crystal  space group  theory  mean Bader basin volume V_Bader of Sr [Å^3]  mean Bader basin volume V_Bader of Ca [Å^3]  mean Bader basin volume V_Bader of Pb [Å^3]  mean Bader basin volume V_Bader of S [Å^3]
SrCa2PbS4  Imma  r2SCAN+rVV10  18.4  13.5  24.3  32.3